Computed values

* normal Al-O bond near the interface of amorphous Al<sub>2</sub>O<sub>3</sub> on bixbyite In<sub>2</sub>O<sub>3</sub>(001), 2.8 Å into the amorphous Al2O3 from interface 1, total charge 0, reaction: Al-O + H2 → Al-H + H-O: DFT-r2SCAN (remark: one path at one site in one model; the bonds that change differ from those named; only H's modes are counted; not checked against measurements) ΔE<sub>ZPE</sub>‡ (forward, H) -0.078 eV, zero-point energy correction to the forward activation energy, with deuterium -0.055 eV, ZPE correction to the reverse activation energy (H) -0.151 eV, ZPE correction to the reverse activation energy (D) -0.106 eV, reaction-energy shift from zero-point motion for ¹H 0.073 eV, ZPE correction to ΔE<sub>rxn</sub> with D in place of H 0.052 eV
* gaseous CoH(OB(OSiH3)2)Cp(CO): ωB97X-D3(BJ) electric dipole moment 5.55 D
* baddeleyite-type hafnium(IV) oxide, P at the O position, at the O site with 3 Hf neighbors (average distance 2.08 Å), spin moment 1 μB in the +2 charge state and 0 μB in the +1 charge state, with the +1 charge state in a metastable structure: r2SCAN + one-dimensional multiphonon theory with HSE06 coupling (remark: it has rearranged away from the named sites; one charge is never the lowest (negative U); other routes probably dominate; such values missed their lab check badly, and real capture can be far faster) electron capture cross section by direct multiphonon emission at 300 K for the defect in charge state +2 6e-22 cm²
* InGaZnO<sub>4</sub> (amorphous, low density, 5.24 g/cm³), O atom (neighbours Zn at 2.00 Å (which has 4 O), Zn at 2.02 Å (4 O), Zn at 2.08 Å (4 O), In at 2.15 Å (5 O); 2.62 Å from the defect) at interstitial H (charge -1; as H on metal; nearest metals Zn at 1.8 Å, In at 1.9 Å, Zn at 2.7 Å, Ga at 2.7 Å and In at 2.8 Å): LAK on r2SCAN geometries (remark: such values missed their lab check; a learned potential made the glass; usually not the lowest form at this charge; includes a lasting rearrangement of the glass) oxygen-17 quadrupolar coupling C_Q -1.20 MHz, electric field gradient asymmetry parameter 0.77
* rhombohedral barium metatitanate (space group R3m, no. 160), interstitial Cr atom: DFT-r2SCAN (remark: a lower state may be missing) unpaired electron number in the q = +6 state 0.0, unpaired electron number in the q = +5 state 1, unpaired electron number in the q = +4 state 2, unpaired electron number in the q = +3 state 3, unpaired electron number in the q = +2 state 4, local magnetic moment on the Cr atom in charge state +5, within its PAW sphere 1.01 Bohr magnetons
* gas-phase reaction Sb(OEt)3 → Sb(OH)(OEt)2 + C2H4: transition-state theory on r2SCAN-D4//PBE0-D3(BJ) (remark: not checked against measurements) common logarithm of the unimolecular rate coefficient in the high-pressure limit (s⁻¹), 200 °C -12.8, common logarithm of the unimolecular rate coefficient in the high-pressure limit (s⁻¹), 300 °C -8.2, common logarithm of the unimolecular rate coefficient in the high-pressure limit (s⁻¹), 400 °C -5.0
* amorphous Al<sub>2</sub>O<sub>3</sub> surface with an OH density of 7.2 nm⁻², reaction [C6H6N]* + AlMe2(OiPr) → Me* + [C6H6N]AlMe(OiPr) (AlMe2(OiPr) = isopropoxodimethylaluminium) at a full inhibitor layer of aniline (bound by aniline + OH* → C6H6N* + H2O; 4.5 per nm²), 1.11 nm² periodic slab model: ωB97M-V//r2SCAN+rVV10 (remark: not checked against measurements; a higher saddle may lie on the way; an unconfirmed saddle; one patch of a glass that a learned potential made; the slab has a lower form) apparent barrier (transition state vs. separated reactants) 2.00 eV, transition-state energy relative to the adsorbed state 2.61 eV
* gold (space group Fm-3m, no. 225), freestanding 0.95 nm thick membrane with (111) surface orientation, made, conduction along [10-1] at 300 K, 4 atomic planes thick: DFT-r2SCAN (remark: not checked against measurements) ballistic electrical conductance per unit width with a rigid -0.2 eV shift of the Fermi level 11.2 G₀/nm, ballistic electrical conductance per unit width with a rigid -0.1 eV shift of the Fermi level 11.4 G₀/nm, ballistic electrical conductance per unit width with a rigid +0.1 eV shift of the Fermi level 11.8 G₀/nm, ballistic electrical conductance per unit width with a rigid +0.2 eV shift of the Fermi level 11.9 G₀/nm
* gas-phase ion-pair formation e⁻ + isoprene → CH2CHC(CH2)2⁺ (rearranged) + H⁻ + e⁻, parent molecule: 2-methyl-1,3-butadiene: r2SCAN-D4//ωB97X-D3(BJ) (remark: not checked against measurements) 0 K thermochemical limit for the reaction 10.91 eV
* single Ir adatom on Ir(110)-(1×2), with missing rows: transition-state theory on r2SCAN+rVV10 (remark: this method missed its lab check on barriers) jump rate per path in the next-easiest direction after the easiest at 25 °C 4.3e-14 s⁻¹, jump rate per path in the next-easiest direction after the easiest at 100 °C 5.8e-09 s⁻¹, jump rate per path in the next-easiest direction after the easiest at 250 °C 0.0041 s⁻¹, jump rate per path in the next-easiest direction after the easiest at 400 °C 7.2 s⁻¹
* O vacancy close to the Si(110)/SiO<sub>2</sub> interface, 3.4 Å into the amorphous SiO<sub>2</sub> from interface 2, site bonded to 2 Si, E<sub>F</sub> at the VBM of Si, vs. O<sub>2</sub> molecules: DFT-r2SCAN (remark: one site in one model; not checked against measurements) formation energy of the defect with charge q = +2 6.17 eV, formation energy of the defect with charge q = 0 5.32 eV
* clean (101) surface of anatase TiO<sub>2</sub> with 1.7 O nm⁻² exchanged for Cl at a ratio of 2 Cl per O, in-plane supercell area: 1.16 nm2: HSE06//r2SCAN+rVV10 ΔV<sub>vac</sub> relative to the unmodified surface, referenced to the bulk-like potential in the slab interior 0.88 eV